PET-MAD (a learned potential) run on Σ5(210) grain boundary in copper with oxygen replacing the host atom at both the large-volume and the small-volume site finished: segregation energy per defect = -1.12 eV, excess volume = 1.57 Å
PET-MAD (a learned potential) run on a Σ5(310) grain boundary in Cu with C in hole 1 and C for its tight atom, in a 2-fold cell finished: segregation energy per defect = -0.213 eV, boundary energy = 0.78 J/m², excess volume = 0.533 Å
PET-MAD (a learned potential) run on Σ5 twist (100) grain boundary in Mo, second form, with its roomy atom taken out, in a 2-fold cell finished: segregation energy per defect = -0.227 eV, boundary energy = 2.69 J/m², excess volume = 0.469 Å
PET-MAD (a learned potential) run on Ru (21-30) GB (configuration 2, 2× supercell) with a vacancy at its compressed site finished: segregation energy per defect = -0.144 eV, boundary energy = 2.16 J/m², excess volume = 0.365 Å
PET-MAD (a learned potential) run on Σ7 twist (0001) grain boundary in Ru with S in hole 1 and S in hole 2 and S for its roomy atom and S for its tight atom finished: segregation energy per defect = -0.539 eV, boundary energy = 0.314 J/m², excess volume = 1.31 Å
PET-MAD (a learned potential) run on a Σ5(210) grain boundary in Cu with Si for its tight atom, in a 2-fold cell finished: segregation energy per defect = -0.00126 eV, boundary energy = 0.971 J/m², excess volume = 0.737 Å
PET-MAD (a learned potential) run on a Σ27(115) grain boundary in Rh with F in hole 1 and Cl for its roomy atom finished: segregation energy per defect = -2.04 eV, boundary energy = -2.21 J/m², excess volume = 1.57 Å
r2SCAN (on a learned potential's structure, mesh ang: 32) run on a (10-13) grain boundary in Ru with C in hole 1 finished: segregation energy per defect = -1.11 eV
PET-MAD (a learned potential) run on (11-23) grain boundary in Ru with interstitial Cl at site 1 finished: segregation energy per defect = -0.994 eV, boundary energy = 1.05 J/m², excess volume = 0.756 Å
r²SCAN run on Σ5(210) grain boundary in Ir with O in hole 2 and F for its roomy atom and B for its tight atom, in a 2-fold cell finished: segregation energy per defect = -1.01 eV, boundary energy = 0.153 J/m², excess volume = 1.42 Å, specific resistance = 0.9467 fΩ m²
PET-MAD (a learned potential) run on a Σ11(332) grain boundary in W with B in hole 2 and O in hole 3 finished: segregation energy per defect = -2.68 eV, boundary energy = -1.30 J/m², excess volume = 0.639 Å
PET-MAD (a learned potential) run on Cu Σ11(113) GB (2× cell) + S_Cu (loose site) + vacancy (tight site) finished: segregation energy per defect = -0.247 eV, excess volume = 1.24 Å
PET-MAD (a learned potential) run on a Σ5(210) grain boundary in Ir with P in hole 1 and C in hole 2, in a 2-fold cell finished: segregation energy per defect = -1.21 eV, boundary energy = 0.213 J/m², excess volume = 0.843 Å
PET-MAD (a learned potential) run on Σ11(332) Mo GB with S inserted interstitially at position 1 finished: segregation energy per defect = -2.04 eV, boundary energy = 0.386 J/m², excess volume = 0.657 Å
PET-MAD (a learned potential) run on a (10-15) grain boundary in Ru with C in hole 1 and C in hole 3 and O for its tight atom finished: segregation energy per defect = -1.22 eV, boundary energy = -0.0826 J/m², excess volume = 0.699 Å
PET-MAD (a learned potential, grain ang: 16, relaxed ang: 12) run on Rh Σ19(116) GB with H_i at site 1, S_i at site 3, H_Rh at the loose site and P_Rh at the tight site finished: segregation energy per defect = -0.661 eV, boundary energy = 0.316 J/m², excess volume = 0.954 Å
PET-MAD (a learned potential) run on Ru (11-21) GB with O segregated to interstitial site 1 and S to interstitial site 2 finished: segregation energy per defect = 0.0776 eV, boundary energy = 0.799 J/m², excess volume = 0.995 Å
PET-MAD (a learned potential) run on Σ3(111) grain boundary in Mo with O in hole 1 and S in hole 3 and its roomy atom taken out and O for its tight atom finished: segregation energy per defect = -1.70 eV, boundary energy = -2.07 J/m², excess volume = 2.46 Å
r²SCAN run on Σ17(410) grain boundary in Rh with N in hole 1 and O in hole 3 and its roomy atom taken out and N for its tight atom finished: segregation energy per defect = -1.30 eV, boundary energy = -0.147 J/m², excess volume = 1.35 Å, specific resistance = 0.8803 fΩ m²
PET-MAD (a learned potential) run on a Σ3(111) grain boundary in Cu with its roomy atom taken out, in a 9-fold cell finished: segregation energy per defect = -0.00582 eV, boundary energy = 0.406 J/m², excess volume = 0.180 Å
PET-MAD (a learned potential) run on (10-11) grain boundary in Ru with O in hole 2 and O for its roomy atom and O for its tight atom, in a 4-fold cell finished: segregation energy per defect = -0.632 eV, boundary energy = -0.177 J/m², excess volume = 0.635 Å
PET-OMATPES (a learned potential) run on Σ5 twist (100) grain boundary in Co, second form, with S in hole 1 and S in hole 2 and B for its roomy atom finished: segregation energy per defect = -1.66 eV, boundary energy = -0.967 J/m², excess volume = 1.10 Å
PET-MAD (a learned potential) run on Σ5(310) GB in Mo with O substituted at the expanded site (3× supercell) finished: segregation energy per defect = 0.244 eV, excess volume = 0.494 Å
PET-MAD (a learned potential) run on Rh Σ5(310) GB with Si inserted into cavity 1 finished: segregation energy per defect = -1.26 eV, boundary energy = 0.47 J/m², excess volume = 0.724 Å